DFT results

amorphous Al<sub>2</sub>O<sub>3</sub>/monolayer MoS<sub>2</sub> stack, Mo atom (bonded to 5 S at 2.36 to 2.38 Å; 2.4 Å from the defect's centre; 3.0 Å into the monolayer MoS2 from the other interface) at an S vacancy (charge 0; 1.6 Å into the monolayer MoS2 from the interface) in a stack by HSE06 on HSE06+D3(BJ) geometries (remark: one small model of the interface) → ground-state IAO charge of Mo 0.38 e